With r²SCAN, we obtain for Ti at the Σ13 (31-40)[0001] symmetric tilt grain boundary in hcp Ru (most stable site, one solute atom per 0.83 nm²) a shortest Ti-Ru distance from the solute of 2.65 Å, a Bader charge of the Ti solute of 1.48 e, a Hirshfeld magnetic moment of the Ti solute of 0.00 μB and a Voronoi volume of the Ti solute of 16.2 Å³.

Calculations on a surface N atom (bonded to 3 H and Si; donating an H bond to N; 0.9 Å below the adsorbate-free surface's top heavy atom) beside reacted MeSO3H (split into CH3O3S (on Si) and H (on N)) on NH2/NH-terminated a-Si3N4 (4.3 NH2 nm⁻², 4.3 NH nm⁻²) (surface coverage 0.86 nm⁻²) with PBEsol ΔSCF on r2SCAN+rVV10 geometries (remark: its lab check passed, but had no case like this; one small patch, and a learned potential made the glass; the surface is metastable, as it has a lower form; other products may be lower) yield a core-level N 1s binding energy (from the vacuum level of the adsorbate-free surface, calibrated to one measured line) of 405.39 eV and a core-level N 1s binding-energy shift (relative to the substrate's own line) of 4.23 eV.

Calculations on substitutional nitrogen on the germanium site in zinc-blende GeSi (F-43m) (ordered host, q = 0, spin moment 1 μ_B, N relaxes away from the lattice site) with r2SCAN + T-matrix and Boltzmann transport (remark: this method missed its lab check; leaves out scattering by the defect's spin or reorientation; the real, disordered material conducts heat much less well) yield a lattice thermal conductivity at 300 K (1e17 defects/cm³) of 127 W/(m K), a lattice thermal conductivity at 300 K (1e18 defects/cm³) of 124 W/(m K), a lattice thermal conductivity at 300 K (1e19 defects/cm³) of 101 W/(m K), a lattice thermal conductivity at 300 K (1e20 defects/cm³) of 46.7 W/(m K) and a lattice thermal conductivity at 300 K (1e21 defects/cm³) of 15.7 W/(m K).

Calculations on CaTiO3 crystallized in a perovskite lattice ((110)-oriented film under -2% biaxial strain, Pnma phase) with r2SCAN+rVV10 (remark: not checked against measurements) yield a strain energy relative to the stress-free cell of 32.4 meV per formula unit and a mean in-plane stress (positive if tensile) of -6.1 GPa.

Calculations on CaAg2 (Imma) (crystal structure from r²SCAN, cell edges a, b, c in order of increasing length) with GGA-PBEsol yield a mean Fermi velocity of 8.18 ×10⁵ m/s.

Calculations on the reaction Ni(Me-amd)* → Ni* + Me-amd* on Al/Ni-terminated NiAl(110) precovered with 5.3 Al(CH3) per nm² (0.94 nm² cell, Me-amd: N,N'-dimethylacetamidinate) with harmonic transition-state theory on r2SCAN+rVV10//rev-vdW-DF2 (remark: the same calculation in rev-vdW-DF2 missed its lab check on clean surfaces' barriers; an adsorbed state may be short-lived; the saddle has no imaginary mode on a rigid slab) yield a log10 of the forward rate constant in s⁻¹ (200 °C) of 6.7, a log10 of the forward rate constant in s⁻¹ (300 °C) of 7.7, a log10 of the forward rate constant in s⁻¹ (400 °C) of 8.4 and a log10 of the backward rate constant in s⁻¹ (300 °C, per site at unit coverages) of 3.4.

With TASK on r2SCAN geometries, we obtain for the monoclinic β polymorph of Ga2O3 (C2/m) with Ga-site B doping (site fraction 4.17%, dopant density 1.6×10²¹/cm³) (ordered array of neutral impurities, 4 nearest-neighbor O, pure host's r2SCAN lattice, local symmetry C_s, spin-orbit coupling neglected) (remark: the same calculation in HSE06 missed its lab check; another form is close in energy, and other methods may prefer it; other states lie between the host-like edges) a calculated change in the band gap on doping (between the host-like band edges) of -0.007 eV.

Calculations on the isolated neutral B–Mg diatomic system (pair energy minus the sum of the isolated-atom energies, lowest state found) with scalar-relativistic r2SCAN (remark: not checked against measurements) yield an interaction energy (1.3 Å apart) of 8.176 eV, an interaction energy (1.4 Å apart) of 5.410 eV, an interaction energy (1.5 Å apart) of 3.344 eV, an interaction energy (1.6 Å apart) of 1.871 eV, an interaction energy (1.8 Å apart) of 0.225 eV and an interaction energy (2 Å apart) of -0.439 eV.

With HSE06 on r2SCAN geometries, we obtain for an In atom (bonded to 6 O; 3.61 Å from the defect) at an O vacancy (charge +2; the missing O was bonded to 3 In; nearest metals In at 2.5 Å, In at 2.9 Å, In at 3.2 Å, In at 3.6 Å and In at 3.8 Å) in amorphous In2O3 (remark: such values missed their lab check, which had only other elements; a learned potential made the glass; includes a lasting rearrangement of the glass; the sign means little, as η is near 1) a quadrupole coupling C_Q of ¹¹⁵In of -159 MHz.

With HSE, we obtain for a Ge dangling bond (backed by three Ge) near the interface of GeO2 on Ge(001) (1.5 Å into the Ge from interface 2, total charge 0, reaction: Ge• + H2 → Ge-H + H) (remark: one path at one site in one model; the released atom ends up bonded, not free; the reactants have a lower arrangement; not checked against measurements) a forward barrier of 0.80 eV and a reaction energy (final less initial state) of 0.69 eV.

With LAK on r2SCAN geometries, we obtain for an O atom (bonded to 2 In and 1 Ga at 1.91 to 2.07 Å) in am-InGaZnO4 (undefected host, quenched structure no. 7) (remark: such values missed their lab check; a learned potential made the glass) a quadrupole coupling C_Q of ¹⁷O of 3.67 MHz.

With rev-vdW-DF2//r2SCAN+rVV10, we obtain for the reaction imidazole → N2C3H3* + H* (by N-H scission, opening one of the surface's Si-O bonds) on SiOCH model surface of methylated a-SiO2 (2.8 Si-CH3/nm², 1.4 OH/nm²) (1.45 nm² supercell) (remark: not checked against measurements; one patch of a glass that a learned potential made; the slab may have a lower form) a reaction energy (from the separated reactants to the adsorbed products) of 0.95 eV.

Calculations on MoO2Cl2 adsorbed on a full inhibitor layer of bis(dimethylamino)dimethylsilane (bound by SiMe2(NMe2)2 → SiC6H17N2* + ½ H2; 1.2 per nm²), less one molecule per cell, on clean Pt(111) (1.67 nm² supercell, gas pressure 10 Pa) with transition-state theory on optB88-vdW//r2SCAN+rVV10 (remark: not checked against measurements; with estimated vibrations) yield a log10 of the equilibrium fractional coverage by the intact molecule, ignoring reactions (400 °C) of -5.6.

With harmonic transition-state theory on RPBE//rev-vdW-DF2, we obtain for the reaction Al(CH3)Br* → AlBr* + CH3* on Mo(321) (remark: further bonds break past the saddle) a log10 of the forward rate constant in s⁻¹ (200 °C) of 12.3, a log10 of the forward rate constant in s⁻¹ (300 °C) of 12.4, a log10 of the forward rate constant in s⁻¹ (400 °C) of 12.5 and a log10 of the backward rate constant in s⁻¹ (300 °C, per site at unit coverages) of 4.1.

Calculations on vacancy-assisted cobalt migration in Ti2AlC (P63/mmc) (Al-site substitutional–vacancy pair, vacancy also on the Al site) with HSE06 on r2SCAN geometries (remark: not checked against measurements; a lower path may be missing; a hybrid on so coarse a k-mesh is unreliable in a metal; activation energies built on it missed their lab check) yield a migration barrier (within the (001) plane) of 0.97 eV.

With r2SCAN+rVV10, we obtain for a free-standing Hf0.5Zr0.5O2 slab (parent phase: polar orthorhombic Pca21, orientation: (001), cation layers: 2) (c as the polar axis, Hf layers alternating with Zr layers, 26 Å² surface cell with 2 H2O added to each side and 1 H⁺ removed from the positive side and placed on the negative side) (remark: not checked against measurements) a mean bond length of H2O bound to 1 cation (at the polarization's negative face) of 2.29 Å and a mean Bader charge of H2O bound to 1 cation (at the polarization's negative face) of -0.01 e.

Calculations on the gas-phase reaction TaCl4(OiPr) → TaCl3(OiPr) + Cl with r2SCAN-D4//PBE0-D3(BJ) yield a bond dissociation enthalpy at 298 K of 389.0 kJ/mol.

Calculations on the reaction (MeCp)* + O* → cyclo[C(CH2)CHCHCHCH]* + OH* on Ir(211) with rev-vdW-DF2 (remark: not checked against measurements) yield a reaction energy (each species adsorbed separately) of -0.21 eV.

With optB88-vdW//rev-vdW-DF2, we obtain for the reaction CH2* → CH* + H* on Si-terminated ZrSi2(021) (axes c < a < b) (remark: not checked against measurements) a reaction energy (each species adsorbed separately) of -0.32 eV.

Calculations on the band of the antisymmetric C-H stretch of CH3 bonded to N (the higher in wavenumber of 2 such; 2 modes per cell) at the reacting site after the step O-H* + Hf(NEtMe)4 → O-Hf(NEtMe)3* + HNEtMe on silicon (100)-(2×1) surface with one OH group and one hydrogen atom per dimer and the groups lined up on one side of the row (cell area 1.2 nm²) with r2SCAN+rVV10 (remark: the product may have lower forms) yield a mean length of the stretching bonds of 1.095 Å and a Cartesian force constant between the bond's two atoms (along the bond) of 29.0 eV/Å².

With a collision-limit estimate on PBE0-D3(BJ), we obtain for the gas-phase reaction AlMe2(CH2tBu) → AlMe2 + CH2tBu (remark: not checked against measurements) a log10 of an upper bound on the high-pressure rate constant in s⁻¹ (200 °C) of -15.0, a log10 of an upper bound on the high-pressure rate constant in s⁻¹ (300 °C) of -8.9 and a log10 of an upper bound on the high-pressure rate constant in s⁻¹ (400 °C) of -4.7.

Calculations on Mg replacing Ga at the coherent twin interface with (111) twin plane in GaP (gallium(III) phosphide) (F-43m) (rotation-type twin, total supercell charge -1) with r2SCAN (VASP) yield a Bader charge of Mg (on the site nearest the fault plane) of 1.6 e, a shortest Mg-P distance (on the site nearest the fault plane) of 2.465 Å, a displacement of Mg off its site (on the site nearest the fault plane) of 0.01 Å, a Bader charge of Mg (far from the fault) of 1.6 e, a shortest Mg-P distance (far from the fault) of 2.461 Å and a displacement of Mg off its site (far from the fault) of 0.01 Å.

Calculations on the gas-phase dissociative ionization e⁻ + VOF → VO + F⁺ + 2 e⁻ with B2GP-PLYP-D3(BJ)//ωB97X-D3(BJ) (remark: not checked against measurements) yield a thermochemical threshold energy at 0 K of 23.03 eV.

With GGA-PBEsol, we obtain for hexagonal wurtzite Al0.75Sc0.25N having Zn on 6.25% of its cation sites and compensating vacancies on 2.08% of its N sites (0 GPa, Al33Sc12Zn3N47 quasirandom supercell, single configuration, one polar domain) (remark: not checked against measurements) an elastic constant C11 of 286 GPa, an elastic constant C12 of 136 GPa, an elastic constant C13 of 118 GPa, an elastic constant C33 of 216 GPa and an elastic constant C44 of 85 GPa.

Calculations on the nitrogen–vacancy complex (N_O–V_Ga) in monoclinic gallia (charge +3, at a 4-fold site of Ga and a 3-fold site of O, C1 but nearly Cs symmetry, local vibrational mode: the 2nd highest of 3) with r²SCAN (remark: the defect's name may not fit its relaxed structure) yield a share of the mode's kinetic energy (on the defect's N) of 0.72, a share of the mode's kinetic energy (on an O 1.34 Å from the defect's N, the highest in share of 3 such) of 0.09, a share of the mode's kinetic energy (on an O 1.34 Å from the defect's N, the 2nd highest in share of 3 such) of 0.08 and a share of the mode's kinetic energy (on an O 1.34 Å from the defect's N, the 3rd highest in share of 3 such) of 0.07.

Calculations on an isolated pair of neutral Cd and Pt atoms (lowest electronic state found, classical scattering by the repulsive part of the potential, by centre-of-mass energy) with scalar-relativistic CCSD(T) (remark: not checked against measurements; less sure, as one determinant describes the pair poorly) yield a momentum-transfer cross section (at 100 eV) of 5.59 Å² and a momentum-transfer cross section (at 300 eV) of 3.66 Å².

With PBE0-D3(BJ)//ωB97X-D3(BJ), we obtain for the gas-phase dissociative electron attachment e⁻ + SeMe2 → SeMe⁻ + CH3 (remark: not checked against measurements) a thermochemical threshold energy at 0 K of 0.96 eV.

Calculations on missing O atom near the interface of amorphous SiO2 with amorphous InGaZnO4, atomistic model 2 (4.4 Å deep in the a-InGaZnO4 layer measured from interface 2, bonded to 1 Ga, 1 In and 1 Zn) with TASK (remark: one site in one model; the glass itself may hold the carrier; the defect moves or rebonds away from this site; not converged with the cell's size; a lower structure may be missing; the same calculation in HSE06 missed its lab check) yield a transition level above valence band of amorphous InGaZnO4 (+2/0) of 2.39 eV.

Calculations on a surface Hf atom (bonded to 6 O, and to N of the adsorbate; 1.8 Å below the adsorbate-free surface's top heavy atom; one of 2 alike) beside reacted Zr(NMe2)4 (split into C6H18N3Zr (on Hf and O) and C2H7N (with H from the slab, with no bond to the surface)) on HfO2(-111) (monoclinic, hydroxylated, 2.3 terminal OH nm⁻² + 2.3 bridging OH nm⁻²) (surface coverage 0.76 nm⁻²) with HSE06 ΔSCF on r2SCAN+rVV10 geometries (remark: its lab check passed, but had no case like this; other products may be lower; less sure for a transition metal in a compound) yield a core-level Hf 4f7/2 binding-energy shift (relative to the substrate's own line) of -0.02 eV.

Calculations on the product complex (PC) for the ligand exchange SiH2I2(g) + Al(CH3)3(g) → SiHI2CH3(g) + AlH(CH3)2(g) (singlet state) with PBE0-D3(BJ)//ωB97X-D3(BJ) (remark: not checked against measurements) yield an enthalpy at 298 K relative to the separated reactants of -50.8 kJ/mol.

Calculations on gaseous BuPO3H2 (name: butylphosphonic acid) with PBE0-D3(BJ)//ωB97X-D3(BJ) (remark: not checked against measurements) yield an adiabatic ionization energy (the cation is rearranged) of 8.36 eV.

Calculations on a Cl atom (bonded to Al of the surface) of reacted AlMe2Cl (split into C2H6Al (on Al and O) and Cl (on Al)) on clean amorphous Al2O3 (surface coverage 0.90 nm⁻²) with PBEsol ΔSCF on r2SCAN+rVV10 geometries (remark: its lab check passed, but had no case like this; one small patch, and a learned potential made the glass; other products may be lower) yield a core-level Cl 2p3/2 binding energy (from the vacuum level of the adsorbate-free surface, calibrated to one measured line) of 204.35 eV.